Calculated properties

* Zn2GeSiP4 (I-4, tetragonal), Ge_Zn: r2SCAN, against HSE06's band edges deepest defect level measured from the nearest band edge 0.83 eV
* TiTa5C6 (C2/m, monoclinic): DFT-r2SCAN E_f -0.77 eV per atom
* Ca3Al2TiSi3O13F2 (Cc, monoclinic): DFT-r2SCAN volumetric mass density 3.46 g/cm³, energy relative to competing phases 0 meV per atom, cohesion energy 6.35 eV per atom
* AcIr2In2 (I4/mmm, tetragonal): r2SCAN+rVV10 atomic volume 22.6 Å³ per atom